{"formula": "m-phase HfO2(001) on an amorphous SiO2 layer", "case": "O vacancy (charge +2; 3.4 Å into the amorphous SiO2 from the interface; nearest its centre are O at 2.5 Å, Si at 2.6 Å and O at 3.1 Å) in a stack", "xc": "PBEsol on HSE06 geometries", "remark": "atoms' shifts narrowly missed their lab check; one small model of the interface; atoms move off their sites", "initial-state O 1s XPS shift produced by the defect at a single atomic site 2.5 Å from its center [eV]": 2.52, "initial-state Si 2p XPS shift produced by the defect at a single atomic site 2.6 Å from its center [eV]": 2.52, "initial-state O 1s XPS shift produced by the defect at a single atomic site 3.1 Å from its center [eV]": 1.08, "defect-induced O 1s core-level binding energy shift (initial-state approximation, single atom at 3.2 Å from the defect centre, lower-valued of 2 groups there) [eV]": -1.09, "defect-induced O 1s core-level binding energy shift (initial-state approximation, mean of 2 atoms at 3.2 Å from the defect centre, higher-valued of 2 groups there) [eV]": 2.54, "initial-state O 1s XPS shift produced by the defect at a single atomic site 3.4 Å from its center [eV]": 0.90}
{"formula": "4H-SiC(0001)/Al2O3 interface structure", "case": "O vacancy (charge +2; 5.3 Å into the amorphous Al2O3 from the interface at the C face (000-1) of 4H-SiC; nearest its centre are Al at 2.0 Å, O at 2.2 Å and O at 2.5 Å) in a stack", "xc": "PBEsol on HSE06 geometries", "remark": "atoms' shifts narrowly missed their lab check; one small model of the interface; includes a wider rearrangement of the stack", "initial-state O 1s XPS shift produced by the defect at a single atomic site 2.7 Å from its center [eV]": 0.65, "defect-induced Al 2p core-level binding energy shift (initial-state approximation, single atom at 2.9 Å from the defect centre, lower-valued of 2 groups there) [eV]": 0.51, "initial-state Al 2p core-electron binding energy shift (ΔCEBE) induced by the defect on one atom lying 2.9 Å from its centre, the higher in value of 2 classes at that radius [eV]": 1.32, "initial-state O 1s XPS shift produced by the defect at a single atomic site 2.9 Å from its center [eV]": 0.35, "defect-induced O 1s core-level binding energy shift (initial-state approximation, single atom at 3.1 Å from the defect centre, lower-valued of 2 groups there) [eV]": 0.45, "initial-state O 1s core-electron binding energy shift (ΔCEBE) induced by the defect on one atom lying 3.1 Å from its centre, the higher in value of 2 classes at that radius [eV]": 0.53}
{"formula": "a-ZrO2/a-Al2O3 stack", "case": "O vacancy (charge +1; spin moment 1 μB; 0.5 Å into the amorphous Al2O3 from the interface; nearest its centre are Al at 1.8 Å, Zr at 2.0 Å and O at 2.1 Å) in a stack", "xc": "PBEsol on HSE06 geometries", "remark": "atoms' shifts narrowly missed their lab check; one small model of the interface", "initial-state O 1s XPS shift produced by the defect at a single atomic site 3.5 Å from its center [eV]": 0.01, "initial-state Zr 3d XPS shift produced by the defect at a single atomic site 3.6 Å from its center [eV]": 0.12, "defect-induced O 1s core-level binding energy shift (initial-state approximation, single atom at 3.6 Å from the defect centre, lower-valued of 2 groups there) [eV]": -0.01, "initial-state O 1s core-electron binding energy shift (ΔCEBE) induced by the defect on one atom lying 3.6 Å from its centre, the higher in value of 2 classes at that radius [eV]": 0.12}
{"formula": "amorphous HfO2 on amorphous In3GaZn2O8", "case": "O vacancy with added H (charge +3; 1.1 Å into the amorphous In3GaZn2O8 from the interface; nearest its centre are H at 0.0 Å, O at 1.0 Å and O at 1.7 Å) in a stack", "xc": "PBEsol on HSE06 geometries", "remark": "atoms' shifts narrowly missed their lab check; one small model of the interface; includes a wider rearrangement of the stack; atoms move off their sites; the passivant doesn't stay bonded at the defect", "initial-state O 1s XPS shift produced by the defect at a single atomic site 1.0 Å from its center [eV]": 0.97, "initial-state O 1s XPS shift produced by the defect at a single atomic site 1.7 Å from its center [eV]": 0.08, "initial-state Zn 2p XPS shift produced by the defect at a single atomic site 2.4 Å from its center [eV]": 0.37, "initial-state In 3d XPS shift produced by the defect at a single atomic site 2.6 Å from its center [eV]": 0.41, "initial-state Zn 2p XPS shift produced by the defect at a single atomic site 2.7 Å from its center [eV]": 0.66, "initial-state O 1s XPS shift produced by the defect at a single atomic site 2.8 Å from its center [eV]": 1.09}
{"formula": "SiO2/Si0.75Ge0.25(001) stack with the Si0.75Ge0.25 coherently strained to silicon", "case": "Si vacancy (charge -1; spin moment 1 μB; 3.4 Å into the Si0.75Ge0.25 from the interface; nearest its centre are Si at 0.3 Å, Si at 2.1 Å and Si at 2.4 Å) in a stack", "xc": "PBEsol on HSE06 geometries", "remark": "atoms' shifts narrowly missed their lab check; one small model of the interface; the alloy is an ordered stand-in; atoms move off their sites; a bond of the stack has broken; the defect has rebonded away from its first site", "initial-state O 1s core-electron binding energy shift (ΔCEBE) induced by the defect on one atom lying 3.8 Å from its centre, the higher in value of 2 classes at that radius [eV]": -0.20, "initial-state Si 2p XPS shift produced by the defect at a single atomic site 3.9 Å from its center [eV]": -0.30, "initial-state Ge 2p XPS shift produced by the defect at a single atomic site 3.9 Å from its center [eV]": -0.31}
{"formula": "amorphous HfO2 on monolayer WSe2", "case": "interstitial H (charge -1; 6.6 Å into the amorphous HfO2 from the interface; nearest its centre are H at 0.0 Å, Hf at 1.9 Å and Hf at 2.0 Å) in a stack", "xc": "PBEsol on HSE06+D3(BJ) geometries", "remark": "atoms' shifts narrowly missed their lab check; one small model of the interface; includes a wider rearrangement of the stack", "initial-state O 1s core-electron binding energy shift (ΔCEBE) induced by the defect on one atom lying 2.7 Å from its centre, the higher in value of 2 classes at that radius [eV]": 0.02, "initial-state Hf 4f XPS shift produced by the defect at a single atomic site 2.7 Å from its center [eV]": -0.03, "initial-state O 1s XPS shift produced by the defect at a single atomic site 2.8 Å from its center [eV]": -0.12, "initial-state Hf 4f XPS shift produced by the defect at a single atomic site 3.2 Å from its center [eV]": -0.09, "initial-state Hf 4f XPS shift produced by the defect at a single atomic site 3.5 Å from its center [eV]": -0.25, "initial-state Hf 4f XPS shift produced by the defect at a single atomic site 3.6 Å from its center [eV]": -0.08}
{"formula": "a-HfO2/a-InGaZn4O7 stack", "case": "O vacancy (charge +2; 2.0 Å into the amorphous InGaZn4O7 from the interface; nearest its centre are O at 0.8 Å, Ga at 1.8 Å and Zn at 2.1 Å) in a stack", "xc": "PBEsol on HSE06 geometries", "remark": "atoms' shifts narrowly missed their lab check; one small model of the interface; includes a wider rearrangement of the stack; atoms move off their sites", "initial-state contribution to the defect-induced O 1s binding-energy shift ΔEB, averaged over 2 atoms at a distance of 2.9 Å from the defect center [eV]": 0.43, "initial-state In 3d XPS shift produced by the defect at a single atomic site 3.1 Å from its center [eV]": 0.56, "initial-state O 1s XPS shift produced by the defect at a single atomic site 3.1 Å from its center [eV]": 0.54, "initial-state Zn 2p XPS shift produced by the defect at a single atomic site 3.1 Å from its center [eV]": 0.09, "initial-state O 1s XPS shift produced by the defect at a single atomic site 3.2 Å from its center [eV]": 0.44, "initial-state O 1s XPS shift produced by the defect at a single atomic site 3.3 Å from its center [eV]": 0.26}
{"formula": "Si(001)–HfSiO4 interface", "case": "O vacancy (charge 0; 5.7 Å into the amorphous HfSiO4 from the interface; nearest its centre are Si at 1.2 Å, Si at 1.3 Å and O at 2.2 Å) in a stack", "xc": "PBEsol on HSE06 geometries", "remark": "atoms' shifts narrowly missed their lab check; one small model of the interface", "initial-state O 1s XPS shift produced by the defect at a single atomic site 2.6 Å from its center [eV]": -0.09, "initial-state O 1s XPS shift produced by the defect at a single atomic site 2.7 Å from its center [eV]": 0.03, "initial-state Hf 4f XPS shift produced by the defect at a single atomic site 3.3 Å from its center [eV]": -0.03, "initial-state O 1s XPS shift produced by the defect at a single atomic site 3.4 Å from its center [eV]": -0.05, "initial-state Si 2p XPS shift produced by the defect at a single atomic site 3.5 Å from its center [eV]": 0.00, "initial-state O 1s XPS shift produced by the defect at a single atomic site 3.7 Å from its center [eV]": 0.09}
{"formula": "a-HfO2/a-InGaZnO4 stack", "case": "interstitial O (charge -2; 1.1 Å into the amorphous InGaZnO4 from the interface; nearest its centre are O at 0.0 Å, Zn at 2.0 Å and Hf at 2.1 Å) in a stack", "xc": "PBEsol on HSE06 geometries", "remark": "atoms' shifts narrowly missed their lab check; one small model of the interface; includes a wider rearrangement of the stack; atoms move off their sites", "initial-state O 1s core-electron binding energy shift (ΔCEBE) induced by the defect on one atom lying 3.3 Å from its centre, the higher in value of 2 classes at that radius [eV]": 0.06, "initial-state O 1s XPS shift produced by the defect at a single atomic site 3.4 Å from its center [eV]": -0.23, "initial-state contribution to the defect-induced Zn 2p binding-energy shift ΔEB, averaged over 2 atoms at a distance of 3.5 Å from the defect center [eV]": -0.33}
{"formula": "Al2O3 on Al0.25Ga0.75N(0001)", "case": "Ga dangling bond (backed by three N) with added OH (charge 0; 0.3 Å into the amorphous Al2O3 from the interface at the Ga face (0001) of Al0.25Ga0.75N; nearest its centre are O at 0.6 Å, H at 1.1 Å and Ga at 1.4 Å) in a stack", "xc": "PBEsol on HSE06 geometries", "remark": "atoms' shifts narrowly missed their lab check; one small model of the interface; the glass has partly ordered", "initial-state O 1s XPS shift produced by the defect at a single atomic site 3.0 Å from its center [eV]": -0.34, "initial-state O 1s XPS shift produced by the defect at a single atomic site 3.1 Å from its center [eV]": -0.34, "initial-state Al 2p XPS shift produced by the defect at a single atomic site 3.2 Å from its center [eV]": -0.03, "initial-state O 1s XPS shift produced by the defect at a single atomic site 3.4 Å from its center [eV]": 0.11, "initial-state Ga 2p XPS shift produced by the defect at a single atomic site 3.5 Å from its center [eV]": -0.05, "initial-state Al 2p XPS shift produced by the defect at a single atomic site 3.5 Å from its center [eV]": 0.08}
{"formula": "metal-insulator-metal stack of monoclinic (010) HfO2 with (001) TiN electrodes and an additional oxygen dose of 7.5 × 10¹⁴ atoms/cm²", "case": "H on O's site (2.0 Å into the monoclinic HfO2(010) from the electrode's outer plane; nearest its centre are H at 0.0 Å, O at 1.0 Å and O at 1.5 Å) in a stack", "xc": "PBEsol on r2SCAN geometries", "remark": "atoms' shifts narrowly missed their lab check; one small model of the interface; includes a wider rearrangement of the stack; atoms move off their sites", "initial-state contribution to the defect-induced O 1s binding-energy shift ΔEB of an individual atom 3.2 Å from the defect center (algebraically 3rd highest of 3 distinct shifts at that distance) [eV]": 0.15, "defect-induced chemical shift of the oxygen 1s binding energy (initial state, one atom, 2nd highest value among 3 environments at 3.2 Å from the defect centre) [eV]": 0.24, "initial-state contribution to the defect-induced O 1s binding-energy shift ΔEB of an individual atom 3.2 Å from the defect center (algebraically largest of 3 distinct shifts at that distance) [eV]": 0.40, "initial-state Hf 4f XPS shift produced by the defect at a single atomic site 3.2 Å from its center [eV]": 0.51}
{"formula": "SiO2 on Si(111)", "case": "interstitial H (charge +1; 1.4 Å into the amorphous SiO2 from the interface; nearest its centre are H at 0.0 Å, O at 1.0 Å and O at 1.8 Å) in a stack", "xc": "PBEsol on HSE06 geometries", "remark": "atoms' shifts narrowly missed their lab check; one small model of the interface", "initial-state O 1s XPS shift produced by the defect at a single atomic site 1.0 Å from its center [eV]": 2.84, "initial-state O 1s XPS shift produced by the defect at a single atomic site 1.8 Å from its center [eV]": 1.26, "initial-state Si 2p XPS shift produced by the defect at a single atomic site 2.3 Å from its center [eV]": 1.31, "initial-state Si 2p XPS shift produced by the defect at a single atomic site 2.5 Å from its center [eV]": 0.98, "initial-state O 1s XPS shift produced by the defect at a single atomic site 2.5 Å from its center [eV]": 1.09, "initial-state Si 2p XPS shift produced by the defect at a single atomic site 2.8 Å from its center [eV]": 0.91}